r²SCAN predicts that a Zn atom (bonded to 4 O; 2.51 Å from the defect) at an O vacancy holding one H (charge +1; as H on metal; the missing O was bonded to 1 In and 3 Zn; nearest metals Zn at 1.8 Å, In at 2.1 Å, Zn at 2.5 Å, Zn at 2.6 Å and Zn at 2.9 Å) in amorphous indium-zinc oxide (1:3 In:Zn) (remark: not checked against measurements; a learned potential made the glass; without the cell's charged background, about 0.2 eV higher per unit of positive charge; with the core hole its sign may differ) has an initial-state Zn 1s binding-energy shift (relative to its element's mean in the defect-free film) of 0.10 eV and an initial-state Zn 1s binding-energy shift (relative to the same atom without the defect) of 0.30 eV.